[GGA-PBEsol] RbSr3AsSe2 (space group P4/mmm): lowest zone-center optical phonon frequency (negative if imaginary) = 28.70 cm-1
[PET-OMat-S+D3(BJ) (machine-learned potential)] orthorhombic InGa2N3 (space group C222): lowest zone-center optical phonon frequency (negative if imaginary) = 119.6 cm-1
[MACE-MPA-0 (machine-learned potential)] monoclinic La2FeAlO6 (space group C2/m): lowest zone-center optical phonon frequency (negative if imaginary) = 58.83 cm-1
[GFN1-xTB (tight binding)] wurtzite Si0.5Ge0.5, ε = -3.6% along [0001], all other strain components zero: lowest zone-center optical phonon frequency (negative if imaginary) = 53.05 cm-1
[PET-MAD-S 1.6 (machine-learned potential)] orthorhombic ordered W0.5Mo0.5Se3 (space group Amm2) (remark: doubtful: it relaxed to a cell whose proportions differ from the given one's by over 8%): lowest zone-center optical phonon frequency (negative if imaginary) = -33.55 cm-1
[PET-OMat-S (machine-learned potential)] CrB-type CaSi (space group Cmcm): lowest zone-center optical phonon frequency (negative if imaginary) = 148.5 cm-1
[DFT-LDA] MnSi2 (space group I4/mmm): lowest zone-center optical phonon frequency (negative if imaginary) = 281.9 cm-1
[MACE-MPA-0+D3(BJ) (machine-learned potential)] trigonal magnesium tin nitride (space group P3m1), biaxially strained by -2% in the (0001) plane: lowest zone-center optical phonon frequency (negative if imaginary) = 114.1 cm-1
[GGA-PBEsol] cubic sodium tetrathioantimonate, sheared by +2.25% between the [001] and [110] axes: lowest zone-center optical phonon frequency (negative if imaginary) = 61.40 cm-1, one-third of the trace of the high-frequency dielectric tensor = 5.081, isotropically averaged refractive index n(λ → ∞) = 2.254
[GGA-PBE] cubic ordered Al0.75In0.25 (space group Pm-3m), biaxially strained by -1.5% in the (111) plane: lowest zone-center optical phonon frequency (negative if imaginary) = 79.75 cm-1
[GGA-PBEsol] hexagonal InGaAlAs3 (space group P63mc): lowest zone-center optical phonon frequency (negative if imaginary) = 30.04 cm-1
[GGA-PBE] PbO, sheet, +0.5% biaxial strain in its plane: lowest zone-center optical phonon frequency (negative if imaginary) = 79.28 cm-1